When a surface Al atom (bonded to 6 Ru and 2 Al, and to F of the adsorbate; 0.2 Å above the adsorbate-free surface's top heavy atom; one of 2 alike) beside intact adsorbed TiF4 on clean (110) surface of RuAl (coverage 1.00 per nm²) is calculated with RPBE ΔSCF on r2SCAN+rVV10 geometries (remark: its lab check passed, but had no case like this; its calibration, in a metal, may not carry over), the binding energy of the Al 2p3/2 photoemission line (zero at the Fermi level, calibrated using one measured line) is 72.42 eV.